Calculated properties

Ba4Rh2Ag [I-42d]
functional: HSE06
density of electronic states g(E) within roughly 0.4 eV on either side of the Fermi level: 0.406 states/eV per atom

Nb4AlB [P4/mcc], (101) surface, 7.7 Å film
functional: vdW-DF2
work function: 4.15 eV

double perovskite Ba₂CdTeO₆, neutral missing oxygen atom, 30-atom cell, from the pure elements
functional: HSE06
remark: doubtful: it includes the strain energy of another functional's geometry
energy of formation: 3.52 eV

K₄Ba₄Hg₄Bi₃Sb [P4̄3m, cubic]
functional: PBEsol
extraordinary minus ordinary refractive index: 0.000

Al₆As₅N [P31m, trigonal]
functional: PET-OMAD-S (machine-learned potential)
Voigt–Reuss–Hill shear modulus: 41.49 GPa
Hill-averaged Young's modulus: 106.0 GPa
maximum zone-centre vibrational frequency of the computational cell: 579.1 1/cm
energy relative to the composition-weighted average of AlN and AlAs in their P63mc forms: 88.90 meV atom⁻¹
ν (Hill average): 0.278
empirical-model Hv: 6.265 GPa

Sr₂Au₄ZnSi₃ [P4̄m2, tetragonal]
functional: r²SCAN
length of lattice vector a: 4.421 Å
unit cell dimension c: 10.28 Å

Ti₃Rh₂NiGaAl₂ [Amm2, orthorhombic], neutral nitrogen interstitial defect, 27-atom cell
functional: PBEsol
density of electronic states g(E) within roughly 0.4 eV on either side of the Fermi level: 0.579 states/eV per atom

AgCuS [Cmcm, orthorhombic], neutral missing silver atom, 24-atom cell, from the pure elements
functional: HSE06
remark: doubtful: it includes the strain energy of another functional's geometry
energy of formation: 0.41 eV

MnRuP4 [P2/m]
functional: r²SCAN
average distance from P to its 4 nearest neighbors: 2.310 Å

CaPtSi [P2₁3, cubic]
functional: r2SCAN+D3(BJ)+SOC
ΔH_f: -1.05 eV/atom

Pd₃In(311) surface [Pm3̄m, cubic], 4.8 Å film
functional: PBEsol
specific surface energy: 1.65 J/m^2

Pd₈In₂Bi [Cmmm, orthorhombic], substitutional cadmium impurity at the indium site, 1 in 6
functional: PBEsol
substitutional energy: 0.85 eV

YNi3AuB [P-31m], Se substituting for B, 1 in 6
functional: HSE06
density of electronic states g(E) within roughly 0.4 eV on either side of the Fermi level: 0.333 states/eV per atom

YHBrI [P6̄m2, hexagonal], substitutional hafnium impurity at the yttrium site (site 2 of 2), 1 in 8
functional: optB88-vdW
total spin magnetic moment of the cell: 0.999 Bohr magnetons
largest on-site spin moment: 0.264 Bohr magnetons

KTbS2 [R-3m], (11-20) surface, 8.0 Å film
functional: HSE06
remark: doubtful
calculated band gap: 3.23 eV

rutile CrO2 [P42/mnm], (100) surface, 8.8 Å film
functional: rev-vdW-DF2+U
magnetization M: 0.67 μ_B/atom